First-principles data

We ran DD-r2SCANH with spin-orbit coupling on K2Cd(N3)4 (space group C2, no. 5) and found that its calculated band gap is 6.47 eV.